Computed values

With DFT-r2SCAN, we obtain for an O vacancy near the interface of amorphous SiO2 on amorphous InGaZnO4 (5.9 Å into the amorphous SiO2 from interface 2, total charge 0, reaction: Si-Si + HF → Si-F + H-Si) (remark: one path at one site in one model; may include a change elsewhere in the stack; not checked against measurements) an energy of the transition state relative to the neutral site alone and HF in the gas of 1.28 eV and an energy of the final state relative to the neutral site alone and HF in the gas of -0.78 eV.